First-principles data

r2SCAN meta-GGA predicts that a Ga atom (neighbours O at 1.83, 1.84 and 1.89 Å; H at 1.65 Å; nearest metal Ga at 3.06 Å; 1.65 Å from the defect) at an O vacancy holding two H (charge 0; as two H on metals; the missing O was bonded to 1 In, 1 Ga and 2 Zn; nearest metals Ga at 1.9 Å, Zn at 2.1 Å, Zn at 3.1 Å, In at 3.3 Å and In at 3.4 Å) in amorphous InGaZnO4 quenched at 270 K/ps (remark: such values missed their lab check; a learned potential made the glass; includes a lasting rearrangement of the glass) has a C_Q (e²qQ/h) of ⁷¹Ga of 25.3 MHz and an asymmetry parameter of the nuclear quadrupole interaction of 0.46.